YFeCd5 (P4/mmm, #123) (+0.8% (110) biaxial strain) was studied in DFT-PBEsol (remark: not the ground state), where its density of states within about 0.4 eV of the Fermi energy equals 0.853 states/eV per atom, its maximum site-projected spin moment equals 2.565 μB, its strain energy per atom equals 0.969 meV atom⁻¹ and its average in-plane stress (σxx + σyy)/2 (tensile > 0) equals 0.792 GPa.
Within rev-vdW-DF2, TaTi4S7Se3 (P3m1) is found to have a density of states within about 0.4 eV of the Fermi energy of 0.364 states/eV per atom.
Within DFT (LDA), FeZn2 (I4/mmm, #139) (up-up-down spin configuration) is found to have a density of states within about 0.4 eV of the Fermi energy of 0.739 states/eV per atom, a spin polarization near the Fermi level of -11.56 %, a maximum site-projected spin moment of 2.237 μB and an energy relative to the FM-initialized state of 177.8 meV per Fe atom.
Mo2WCo5Ni4 (Pmm2) was studied in DFT (r2SCAN), where its density of states within about 0.4 eV of the Fermi energy equals 1.082 states/eV per atom.
IrCr2BiO8 (Cmmm, #65) was studied in DFT-PBEsol, where its density of states within about 0.4 eV of the Fermi energy equals 0.387 states/eV per atom, its spin polarization near the Fermi level equals 49.11 % and its maximum site-projected spin moment equals 2.128 μB.
Ta3ReS6Se2 (Imm2, #44) was studied in HSE06+D3(BJ), where its density of states within about 0.4 eV of the Fermi energy equals 0.280 states/eV per atom.
Within DFT-PBEsol, Sr3Ag2Zn2Sb4 (P-3m1, #164) ([1-100], [0001] shear strain component = +2.25%) is found to have a density of states within about 0.4 eV of the Fermi energy of 0.114 states/eV per atom, a strain energy per atom of 0.704 meV atom⁻¹ and a shearing stress of 0.336 GPa.
Ti6TaAl5 (Cmmm, #65) was studied in optPBE-vdW, where its density of states within about 0.4 eV of the Fermi energy equals 0.912 states/eV per atom.
Within DFT-PBEsol, WPtGe (Pnma) (on the lattice of TiPtGe) is found to have a density of states within about 0.4 eV of the Fermi energy of 0.590 states/eV per atom.
Au4In3Sn3Sb2 (R3m, #160) ((0001) biaxial strain, ε∥ = +1%, ε⊥ = 0) was studied in OFR2, where its density of states within about 0.4 eV of the Fermi energy equals 0.443 states/eV per atom.
Ag3AsO4 (silver arsenate) (P-43n, #218) (at 6 GPa) was studied in DFT-PBEsol, where its density of states within about 0.4 eV of the Fermi energy equals 0.306 states/eV per atom.
Within hybrid DFT (HSE06), Ba3Au2Zn2P4 (P-3m1, #164) (-2% (0001) biaxial strain) is found to have a density of states within about 0.4 eV of the Fermi energy of 0.121 states/eV per atom.
Within PBEsol+SOC, CuP2VS6 (P2/c, #13) (remark: not the ground state) is found to have a density of states within about 0.4 eV of the Fermi energy of 0.564 states/eV per atom, a maximum site-projected spin moment of 1.812 μB and a largest absolute orbital contribution to an atom's magnetic moment of 0.026 μB.
Within DFT-PBEsol, ordered AgSn0.5Si0.5Te2 (Fmm2, #42) is found to have a density of states within about 0.4 eV of the Fermi energy of 0.112 states/eV per atom.
Within hybrid DFT (HSE06), Nb3Ru5Ir4 (Pmmm, #47) (with the lattice vectors of Nb3Ru5Co4) is found to have a density of states within about 0.4 eV of the Fermi energy of 0.588 states/eV per atom.
Within DFT (r2SCAN), Li2Sn3PbTe6 (C2/m, #12) (with the lattice vectors of Li2Sn3GeTe6) is found to have a density of states within about 0.4 eV of the Fermi energy of 0.325 states/eV per atom.
ZrTiC (R3m, #160) was studied in DFT (r2SCAN), where its density of states within about 0.4 eV of the Fermi energy equals 0.453 states/eV per atom.
Within DFT-PBEsol, Li4Co3IrTe8 (R-3m, #166) is found to have a density of states within about 0.4 eV of the Fermi energy of 0.444 states/eV per atom, an elastic stiffness constant C11 of 63.64 GPa, an elastic stiffness constant C12 of 29.78 GPa, an elastic stiffness constant C13 of 28.98 GPa, an elastic stiffness constant C33 of 101.5 GPa and an elastic stiffness constant C44 of -7.14 GPa.
Ni2O3 (Ia-3) was studied in AM05, where its density of states within about 0.4 eV of the Fermi energy equals 0.734 states/eV per atom, its spin polarization near the Fermi level equals -0.13 % and its maximum site-projected spin moment equals 0.079 μB.
Within DFT (r2SCAN), Sr3Au2Sn3Pb (P1, #1) (Cm site ordering, fraction of unlike pairs = 67%) (remark: doubtful: this method may have relaxed the cell to another structure than the given one) is found to have a density of states within about 0.4 eV of the Fermi energy of 0.404 states/eV per atom and an energy relative to the Cm ordering with 33% unlike pairs of -10.06 meV atom⁻¹.
Within HSE06+D3(BJ), TaPt3Se8 (C2/m) (-1.6% uniaxial strain along [001]) is found to have a density of states within about 0.4 eV of the Fermi energy of 0.221 states/eV per atom, a strain energy per atom of 1.753 meV atom⁻¹ and a uniaxial tensile stress (negative in compression) of -1.733 GPa.
Pd4Mg3Al (Im-3m) was studied in hybrid DFT (HSE06), where its density of states within about 0.4 eV of the Fermi energy equals 0.296 states/eV per atom.
Al3Sb2As (Cmcm, #63) (uniaxial [001] strain of +2.4%, laterally clamped) was studied in hybrid DFT (HSE06), where its density of states within about 0.4 eV of the Fermi energy equals 0.278 states/eV per atom.
Ca2PtRhSi2 (P21/m, #11) (+1.5% (001) biaxial strain) was studied in hybrid DFT (HSE06), where its density of states within about 0.4 eV of the Fermi energy equals 0.347 states/eV per atom.
Within DFT (r2SCAN), Cu3SbTe4 (Fmm2, #42) (ordered I-4 structure) is found to have a density of states within about 0.4 eV of the Fermi energy of 0.357 states/eV per atom.
Bi2Ir2O7 (Fd-3m) (+1.5% biaxial strain in the (111) plane) was studied in DFT (LDA), where its density of states within about 0.4 eV of the Fermi energy equals 0.352 states/eV per atom.
Within optB88-vdW, TaVSi6C8 (Pm, #6) is found to have a density of states within about 0.4 eV of the Fermi energy of 0.240 states/eV per atom, a spin polarization near the Fermi level of 2.45 % and a maximum site-projected spin moment of 0.548 μB.
Ir2Ga5 (C2/c, #15) was studied in OFR2, where its density of states within about 0.4 eV of the Fermi energy equals 0.183 states/eV per atom.
Fe9Mo3Co2 (Amm2, #38) (at 10 GPa) was studied in DFT (r2SCAN) (remark: doubtful), where its density of states within about 0.4 eV of the Fermi energy equals 0.614 states/eV per atom, its spin polarization near the Fermi level equals 5.85 % and its maximum site-projected spin moment equals 3.003 μB.
Ti4CoNi3 (P-1, #2) (P-1 site ordering, fraction of unlike pairs = 50%) was studied in r2SCAN+rVV10, where its density of states within about 0.4 eV of the Fermi energy equals 0.724 states/eV per atom and its energy relative to the Cm ordering with 50% unlike pairs equals -2.210 meV atom⁻¹.
Zr8NiRuGa2 (P422, #89) was studied in AM05 (remark: doubtful: the average over energy may be far from the value at the Fermi level itself, and can even change the other way), where its density of states within about 0.4 eV of the Fermi energy equals 1.241 states/eV per atom.
Cu12Zn3Sn (P4/mmm) (at 16 GPa) was studied in DFT (r2SCAN), where its density of states within about 0.4 eV of the Fermi energy equals 0.252 states/eV per atom.